Crystal	Space group	System	Theory	Remark	Result	expt.
AlB2-type BaGa2	P6/mmm	-	r2SCAN meta-GGA	-	theoretical density 5.307 g/cm³; mean nearest-neighbour distance 2.902 angstrom; unit cell dimension a 4.405 angstrom; unit-cell parameter c 5.154 angstrom; mean bond length between the Ga site and its 3 nearest neighbours 2.543 angstrom	a = 4.429, c = 5.076 Å (AlB2 type)
Mg2AgAlTe4 (magnesium silver aluminum telluride)	#121	biaxially strained by -1.5% in the (100) plane	evGW@r2SCAN	-	theoretical E_gap 3.3 eV	-
Sc4P2SbAsO16	#71	ε_[010] = +2.4%, uniaxial	CAM-B3LYP	-	theoretical E_gap 6.0 eV	-
C12H7NO3	#2	3 GPa	HISS	-	theoretical E_gap 2.9 eV	-
NbWSe4 (niobium tungsten selenide)	#8	-	r2SCAN+rVV10	-	theoretical density 7.694 g/cm³; mean nearest-neighbour distance 2.546 angstrom; unit cell dimension a 13.01 angstrom; lattice constant b 3.390 angstrom; unit-cell parameter c 5.870 angstrom; ∠(a, c) of the conventional cell 98.79 deg	-
C17H13F3O5S	P-1	at 0.5 GPa	HSE06+D3(BJ)	doubtful: the cell isn't fully relaxed; without LO-TO splitting	highest Γ-point phonon frequency 3266 cm⁻¹	-
PbCdSTe	R3m	+3% biaxial strain in the (0001) plane, other dimensions held	HSE06 hybrid DFT	-	theoretical E_gap 0.7 eV	-
ordered In0.5Al0.5Bi	#43	-	N12	-	theoretical E_gap 0.0 eV	-
MnCoAl	I4mm	-	LDA (VWN)	-	net magnetization 0.9 Bohr magnetons per atom	-
Ca3HgO (calcium mercury oxide)	#221	-	DFT (PBEsol)	without LO-TO splitting	highest Γ-point phonon frequency 276 cm⁻¹	-
Na3PuO4 (sodium plutonium oxide)	#69	-	AM05+U	-	highest spin magnetic moment among all atomic sites 3.617 Bohr magnetons	-
intermetallic BaRh3Zn2	#191	biaxially strained by -3.6% in the (0001) plane	r2SCAN+SOC	-	atomic volume 17 Å³/atom	-
Sr2CaPBi	#123	-	PET-MAD-S 1.6 (machine-learned potential)	-	atomic volume 36 Å³/atom	-
ZnCu2GeS4	#40	biaxially strained by +1.5% in the (100) plane	AM05	-	mean density of states in a window of roughly ±0.4 eV centred on EF 0.307 states/eV per atom	-
FeTi2BiO6 (iron titanium bismuth oxide)	#107	with the lattice vectors of ScTi2BiO6	r2SCAN meta-GGA	-	net magnetization 0.5 Bohr magnetons per atom	-
intermetallic UFeAl	#189	-	PET-OMat-S (machine-learned potential)	-	atomic volume 16 Å³/atom	-